Computed values

Calculations on RbO$_4$Br [Pnma, #62] with SCAN (remark: doubtful) yield an orientationally averaged effective hole mass (harmonic average) of 6.430 m_e.